DFT results

According to r2SCAN, PdAu₃ intermetallic (I4/mmm) has a net spin moment of 0.00 μB/atom.
At the optB86b-vdW level, AlSbO₃ (R3̄) shows a net spin moment of 0.00 μB/atom.
At the r2SCAN level, Ba₂Sb₂O₇ (Imma) shows a net spin moment of 0.00 μB/atom.
According to r2SCAN, tantalum rhenium nitride (Ta₆₃ReN₆₄) (I4/mmm) (remark: the magnetic order is undecided) has a net spin moment of 0.02 μB/atom.